Computed values

Formula & Symmetry & Case & Theory & DOS within ~0.4 eV of EF [states/eV per atom] & E(ε) − E(0) [meV atom⁻¹] & Average in-plane stress (tensile positive) [GPa] \\
\hline
Ti12FeCo3 & C2/m, No. 12 & biaxially strained by -3% in the (001) plane & r2SCAN & 1.087 & 22.58 & -7.691 \\